Calculations on Li2PbTeO6 in R3 with r2SCAN+rVV10 yield a V/N of 11.5 Å³ per atom. With DFT (r2SCAN), we obtain for the (01$\bar{1}$5) facet of TlMg$_{24}$Cd$_{7}$PS$_{31}$ in #160 (remark: may be polar) a surface energy σ of 0.81 J m⁻². Calculations on Nb$_{8}$PdSi$_{2}$Sb$_{4}$ in #121 with DFT (r2SCAN) yield a modulus of rigidity of 79 GPa and an E of 202 GPa. Calculations on GaTeI in #62 with r2SCAN+D4 yield a formation energy per atom of -0.50 eV per atom. Calculations on dimagnesium titanate in #13 with DFT (r2SCAN) yield a modulus of rigidity of 79 GPa and an E of 203 GPa. Calculations on SrGdO2F in Pnma with hybrid DFT (HSE06) yield a theoretical electronic band gap of 4.79 eV. With DFT (r2SCAN), we obtain for Lu$_{7}$GeNb$_{7}$WO$_{32}$ in #1 a net spin moment of 0.00 μB/atom. Calculations on HgPt$_{4}$Te$_{3}$ in #194 with DFT (r2SCAN) yield a B$_{0}$ of 36 GPa.